| formula | symmetry | case | method | remark | result |
|---|---|---|---|---|---|
| Sn2Ba3 | P4_32_12, No. 96 | - | r2SCAN meta-GGA | doubtful: the k-points may have missed a band edge, or a crossing of bands | average electron effective mass 1.16 m0 |
| W2SSe3 | P-3m1, No. 164 | - | HSE06 hybrid DFT | - | calculated lowest direct band-gap energy E_dir 1.415 eV |
| TiGe | P6_3/mmc, No. 194 | relaxed from the NiAs structure type | DFT-LDA | - | formation enthalpy -0.48 eV/atom |
| WTaCN | R3m, No. 160 | - | DFT (PBE) | - | average DOS within approximately ±0.2 eV of the Fermi level 0.314 states/eV per atom; average Fermi velocity 6.772 10⁵ m/s |